First-principles data

## SiO2 glass, one triplet O2 molecule, permeation bottleneck of one glass cell, within a ring comprising 7 silicon and 7 oxygen atoms, nearest atom of the undisturbed matrix 2.1 Å from the centre, shortest contact 2.59 Å, O to O
r²SCAN on r²SCAN+rVV10 geometries results
remark: not checked against measurements; a learned potential made the glass; the search can miss sites where the gas takes an electron or reacts
E_a for permeation (highest transition state on the easiest route through the glass vs. the free gas): 0.70 eV
diffusion barrier (highest point on the lowest-barrier path through the glass, relative to the lowest-energy site): 0.81 eV

## gaseous SiH2(CO)⁻, doublet, anion of: carbonyldihydridosilicon
ωB97X-D3(BJ) results
stockholder (Hirshfeld) charge on Si: -0.27 e
partial charge per H atom (Hirshfeld): -0.14 e
Hirshfeld charge of the carbonyl ligand: -0.44 e
unpaired spin population on silicon from Hirshfeld analysis: 0.18
lowest Hirshfeld spin population among the hydrogen atoms: 0.00
highest hydrogen atomic spin population (Hirshfeld): 0.02

## wurtzite GaN with Gd on 16.7% of the cation sites, (0001) film at -3% biaxial strain, one quasi-random Ga40Gd8N48 cell
r²SCAN+rVV10 results
remark: not checked against measurements
piezoelectrically stiffened longitudinal sound velocity along the c axis: 7.07 km s⁻¹

## an isolated pair of neutral Cl and Ta atoms, lowest electronic state found, relative to the separate atoms
scalar-relativistic CCSD(T) results
remark: not checked against measurements; lacks spin-orbit coupling, which matters here
interatomic potential at 1.6 Å: 5.631 eV

## amorphous Al2O3 surface with OH at an areal density of 7.2 nm⁻², surface O atom (bonded to H and Al, and to Zn of the adsorbate; 0.2 Å below the adsorbate-free surface's top heavy atom) beside reacted ZnEt2 (split into C2H5Zn (on O) and C2H5 (on Al)), adsorbate coverage of 0.45 per nm²
r²SCAN ΔSCF on r²SCAN+rVV10 geometries results
remark: its lab check passed, but had no case like this; one small patch, and a learned potential made the glass; the surface is metastable, as it has a lower form; other products may be lower
O 1s core ionization energy (relative to the vacuum level of the surface with no adsorbate, calibrated using one experimental peak): 537.20 eV
ΔBE(O 1s) vs. the substrate peak: 1.17 eV
initial-state part of BE(O 1s) − BE(substrate O 1s): 0.42 eV
final-state relaxation term in BE(O 1s) − BE(substrate O 1s): 0.75 eV

## Ni(CH3N(CH3)CH2C(CH3)O) on the Ni(111) surface
rev-vdW-DF2 results
remark: this method missed its lab check
formation energy relative to Ni(s), CH4(g), H2O(g), NH3(g) and H2(g): 4.62 eV

## gas-phase dissociative electron attachment e⁻ + SeHEt → SeH⁻ + C2H5
B2GP-PLYP-D3(BJ)//ωB97X-D3(BJ) results
remark: not checked against measurements
minimum energy thermochemically required for the reaction at 0 K: 0.49 eV

## second transition state in the aqueous cleavage of the Si-C bond of Si(OH)2F-CH3 (a cluster model of a low-k organosilicate) by HF, 3 further explicit waters, etchant at 1 mol/L, associative path; at this point: Si-C breaks and 2 H transfers
B3LYP-D4/C-PCM results
Si(central)–C(leaving) bond length: 2.050 Å
imaginary frequency (absolute value): 1262 1/cm

## threefold-coordinated Si atom bonded to two N and one O, close to the Si4O5N2/Si(001) interface, 4.1 Å from interface 1 on the amorphous Si4O5N2 side
HSE06 results
remark: one site in one model; this method missed its lab check
disproportionation energy U_eff for 2 D^q → D^(q+1) + D^(q−1), q = 0: 1.43 eV

## MoOBr4 adsorbate on the Si termination of hexagonal MoSi2(10-11)
RPBE//rev-vdW-DF2 results
remark: the same calculation in rev-vdW-DF2 missed its lab check; the surface itself rearranges
adsorption energy, with more negative values meaning stronger binding: -1.50 eV
reaction energy to form it from solid molybdenum and gaseous HBr, H2O and H2: -2.45 eV

## an isolated pair of neutral H and Re atoms, lowest electronic state found
scalar-relativistic r²SCAN results
energy of the HOMO with the atoms 1.3 Å apart: -4.55 eV
energy of the HOMO with the atoms 1.4 Å apart: -4.52 eV

## InGaZnO4 in the amorphous phase, O atom (bonded to 1 Ga and 2 Zn; 3.56 Å from the defect) at interstitial H (charge -1; as a hydroxyl; nearest metals Zn at 2.6 Å, Zn at 2.7 Å, In at 2.7 Å, In at 2.9 Å and Zn at 3.4 Å)
r2SCAN results
remark: not checked against measurements; a learned potential made the glass; it may ionize in a larger cell; metals trap two of the electrons, and in HSE06 such forms are almost never as stable as charge +1; without the cell's charged background, about 0.2 eV higher per unit of positive charge; with the core hole its sign may differ
initial-state O 1s core-level binding energy shift relative to the O average in the defect-free film: -0.58 eV
defect-induced initial-state shift in the O 1s binding energy of the same atom: -0.03 eV